DFT results

carbon in Fd3̄m, #227, substitutional aluminum atom, defect density 1e20 cm-3, +1 charge state, 2 unpaired spins, electron-phonon scattering not included
functional: HSE06 (partly with r2SCAN force constants) + T-matrix and Boltzmann transport
remark: the same calculation in r2SCAN missed its lab check on dopants that give free carriers; leaves out scattering by the defect's spin or reorientation; rough, as its spin state depends on the k-points
mean phonon-defect scattering rate at 4 THz (force-constant perturbation only): 0.51 ns⁻¹
mean phonon-defect scattering rate at 6 THz (force-constant perturbation only): 2.8 ns⁻¹
mean phonon-defect scattering rate at 8 THz (force-constant perturbation only): 10 ns⁻¹
mean phonon-defect scattering rate at 12 THz (force-constant perturbation only): 120 ns⁻¹
mean phonon-defect scattering rate at 16 THz (force-constant perturbation only): 210 ns⁻¹
mean phonon-defect scattering rate at 24 THz (force-constant perturbation only): 110 ns⁻¹

m-zirconium(IV) oxide, nitrogen atom occupying an oxygen lattice site neighboring a fluorine atom occupying an oxygen lattice site, charge 0, on the O site with 3 Zr at 2.05 to 2.16 Å and the O site with 4 Zr at 2.15 to 2.27 Å, atom: F with 3 Zr at 2.13 to 2.32 Å, 1 N at 2.55 Å and 3 O at 2.55 to 2.74 Å, part of the defect
functional: PBEsol ΔSCF on r2SCAN geometries
remark: such values missed their lab check, which had only other elements
F 1s core-level shift with respect to F_O in the +1 charge state: -0.36 eV

zinc blende GaN with Ge on 6.25% of the cation sites and compensating vacancies on 2.08% of the cation sites, stress-free, one quasi-random Ga44Ge3N48 cell
functional: HSE06 on r2SCAN+rVV10 geometries
remark: not checked against measurements
valence band offset relative to the wurtzite phase (anion-aligned): -0.15 eV
CBM offset from the wurtzite phase with alignment at the anions: -0.18 eV

Hf₀.₅Zr₀.₅O₂ with the monoclinic P21/c structure, Ga acceptors on 6.25% of the cation sublattice, O-site vacancies (1.56%) providing charge compensation, coherent with the (111) plane of the polar phase at +2% biaxial strain, in its own most stable orientation, one SQS supercell (Hf₁₅Zr₁₅Ga₂O₆₃)
functional: r2SCAN+rVV10
average Bader charge of Ga: 1.99 e
average Bader charge of Hf: 2.72 e
average Bader charge of Zr: 2.68 e
average Bader charge of O: -1.35 e

iron–rhenium neutral-atom pair in isolation, pair energy minus the sum of the isolated-atom energies, lowest state found
functional: scalar-relativistic MP2
remark: not checked against measurements; lacks spin-orbit coupling, which matters here; less sure, as one determinant describes the pair poorly
energy relative to the separated atoms at R = 1.8 Å: 0.706 eV

substitutional fluorine impurity (F_O) in amorphous In-Ga-Zn-O of composition In:Ga:Zn = 3:2:1, O site, d(O–Ga) = 1.98, 2.11 Å and d(O–In) = 2.12, 2.19 Å in the defect-free cell, E_F = E_CBM, chemical potentials from ½F₂ and ½O₂
functional: HSE
remark: a learned potential made the glass; not checked against measurements; one site in one model
formation energy in charge state +1: -0.88 eV

bare NiAl(110), reaction HfCl4 → HfCl3* + Cl* at a full inhibitor layer of aniline (bound by aniline → C6H6N* + ½ H2; 4.3 per nm²), 0.92 nm² cell
functional: optB88-vdW//r2SCAN+rVV10
remark: not checked against measurements; the inhibitors move aside, over an unknown barrier
energy of the adsorbed products relative to the separated reactants: 0.21 eV

adsorbate-free Cu(111), etch step CF4(g) → CF3 (on 1 Cu) + F (on 3 Cu) (CF4 breaking its C-F bond), A = 0.88 nm² per surface cell
functional: RPBE//r2SCAN+rVV10
remark: not checked against measurements
E_ads before reaction (negative = bound): 0.13 eV
E(product) − E(separated reactants): 1.01 eV

hydroxylated α-Al2O3(0001), with 15.3 bridging OH per nm², reaction (O)2AlMe* + H2O → (O)2Al(OH)* + CH4 (co-reactant's ligand exchange; following O-H* + AlMe3 → O-AlMe2* + CH4 and then O-H* + O-AlMe2* → (O)2AlMe* + CH4; the grafted Al is bonded to one Al, two O and one OH of the surface), 1.37 nm² cell
functional: transition-state theory on ωB97M-V//r2SCAN+rVV10
remark: r2SCAN+rVV10 missed its lab check on barriers; a higher saddle may lie on the way
log₁₀ of the first-order rate constant for reaction from the adsorbed state, in s⁻¹, at 300 °C: 1.3
log₁₀ of the first-order rate constant for reaction from the adsorbed state, in s⁻¹, at 400 °C: 2.8

amorphous Si₃N₄ with surface densities of 4.3 NH₂ and 4.3 NH per nm², Si3H8 adsorbed, slab cell with a surface area of 1.16 nm²
functional: transition-state theory on HSE06-D3(BJ)//r2SCAN+rVV10
remark: not checked against measurements; one patch of a glass that a learned potential made; the slab has a lower form
molecular desorption activation energy from the local Arrhenius slope at 250 °C: 0.68 eV
log10 of the molecular desorption rate constant in s⁻¹ at 150 °C: 8.9
log10 of the molecular desorption rate constant in s⁻¹ at 250 °C: 10.5
log10 of the molecular desorption rate constant in s⁻¹ at 350 °C: 11.5
log10 of the molecular desorption rate constant in s⁻¹ at 450 °C: 12.2

clean TiN(100) slab, C atom (bonded to F and 2 C; one of 2 alike) of intact adsorbed hexafluorobutadiene, θ = 0.86 nm⁻²
functional: r2SCAN+rVV10
remark: partly dissociated, with a bond stretched by over 18%; at best metastable, as a reacted form is lower
interatomic distance between bonded C and F atoms: 1.34 Å
lower end of the C–C bond-length range: 1.35 Å
maximum bond distance r_max(C–C): 1.48 Å
height z (z = 0 at the top heavy atom of the adsorbate-free surface): 3.2 Å

Br-exchanged hydroxylated wurtzite ZnO(0001) (initially 5.6 bridging OH per nm², 0.9 OH per nm² converted to Br), reaction OH(surface) + 1/2 Br2(g) → Br(surface) + 1/2 O2(g) + 1/2 H2(g), A = 1.08 nm² per surface cell
functional: r2SCAN+rVV10
remark: not checked against measurements; a rebuilt layer, which a real surface needn't reach; the polar slab has an unscreened field
mean ΔE_rxn from zero up to this coverage: 0.51 eV

gas-phase dissociation Ti(NH2)3(NMe2)⁻ → Ti(NH2)3 + NMe2⁻
functional: ωB97M-V//ωB97X-D3(BJ)
remark: not checked against measurements
D(0 K): 2.94 eV

4H-SiC in P63mc, interstitial Au, in its lowest form at each charge
functional: DD-r2SCAN
remark: not checked against measurements
lowest principal value of the elastic dipole tensor for q = -1, E_F = E_VBM (positive = expansive): 25.1 eV
middle of the three eigenvalues of the elastic dipole P, charge state q = -1, Fermi level pinned at the VBM, P > 0 for expansion: 25.9 eV
largest principal value of the elastic dipole tensor in charge state -1 with the Fermi level at the VBM (positive for lattice expansion): 41.7 eV

adsorbed CH₄ on a bare β-Ga₂O₃ (010) surface, adsorbed without dissociation, 0.73/nm²
functional: r2SCAN+rVV10
remark: the surface is metastable, as it has a lower form
E_slab+ads − E_slab − E_ads,free: -0.38 eV

O vacancy close to the GaN(0001)/Al₂O₃ interface, interface 1, GaN (0001) (Ga face)/amorphous Al₂O₃, d = 4.8 Å into the Al₂O₃, site bonded to 3 Al atoms
functional: HSE
remark: one site in one model
total spin moment in charge state +2: 0.00 Bohr magnetons
minimum aluminum–aluminum separation across the vacancy in the +2 charge state: 3.98 Å

low-density a-InGaZnO₄ (ρ = 4.75 g/cm³), O atom (bonded to 1 In, 1 Ga and 2 Zn; 2.68 Å from the defect) at an O vacancy holding one H (charge +1; as H on metal; the missing O was bonded to 1 In, 1 Ga and 2 Zn; nearest metals Zn at 1.7 Å, Zn at 1.9 Å, Ga at 2.2 Å, In at 2.5 Å and Zn at 3.1 Å)
functional: r²SCAN
remark: not checked against measurements; a learned potential made the glass; without the cell's charged background, about 0.2 eV higher per unit of positive charge; with the core hole its sign may differ
O 1s XPS binding energy shift (initial-state approximation) referenced to the mean of all O sites in the defect-free film: 0.09 eV
initial-state O 1s core-level binding energy shift relative to the same atom in the defect-free structure: 0.03 eV

AlTi₂C in P6₃/mmc, #194, V_Al–O complex, O coordinated by 3 Ti
functional: r²SCAN
remark: rough, from a coarse k-mesh
relaxation volume: -0.9 Å^3

antipolar orthorhombic (Pbca) Hf0.5Zr0.5O2 with V on 6.25% of the cation sites and N on 3.12% of the anion sites, stress-free, one quasi-random Hf15Zr15V2O62N2 cell
functional: r²SCAN
remark: not checked against measurements
energy relative to the polar orthorhombic Pca2_1 phase: -0.4 meV per formula unit

SiN(CH3)2 adsorbed on Si-terminated NbSi2(10-12)
functional: optB88-vdW//rev-vdW-DF2
remark: the same calculation in rev-vdW-DF2 missed its lab check
formation energy relative to CH₄(g), NH₃(g), SiH₄(g) and H₂(g): 0.49 eV

reaction cyclo[C(CH2CH3)CH2CHCHCHCH]* → PhEt* + H* on Mo(111), PhEt: ethylbenzene
functional: r2SCAN+rVV10//rev-vdW-DF2
remark: the same calculation in rev-vdW-DF2 missed its lab check
activation energy (E_a) relative to the adsorbed reactant state: 0.25 eV

H_i point defect near the interface of a-SiO₂ on a-InGaZnO₄, z = 0.6 Å into a-InGaZnO₄ (z = 0 at interface 2), nearest bonded atoms 1 O at q = +1 and 1 O at q = -1
functional: TASK
remark: one site in one model; shallow levels aren't counted; the H stays a proton, with its electrons on the stack's own atoms; its depth differs with its charge
stable charge state q at E_F = E_V (amorphous InGaZnO₄): 1 e
stable charge q with the Fermi energy at the amorphous InGaZnO₄ conduction-band edge: -1 e

lone Sr atom on a substrate-free pristine 1T-SnS₂ single layer, at its most stable site
functional: r2SCAN+rVV10
magnitude of z relative to the sheet midplane: 0.70 Å
atoms-in-molecules (AIM) charge on Sr: 1.50 e
Hirshfeld spin population of Sr, N↑ − N↓: 0.00 Bohr magnetons
M_tot: 0 Bohr magnetons
shortest Sr-S distance: 2.77 Å

adsorbed Ni(CH₃NC(CH₂)NCH₃) fragment on the Si-terminated (111) facet of NiSi₂
functional: rev-vdW-DF2
remark: some starts fell apart, so it may be short-lived
shortest adsorbate-to-substrate Ni–Si bond distance: 2.27 Å
d_min(Ni_ads-Ni_surf): 2.62 Å
shortest adsorbate-to-substrate C–Si bond distance: 2.06 Å
shortest adsorbate-to-substrate N–Si bond distance: 1.77 Å
intra-adsorbate C–C bond length: 1.48 Å
maximum C–N bond distance in the adsorbate: 1.47 Å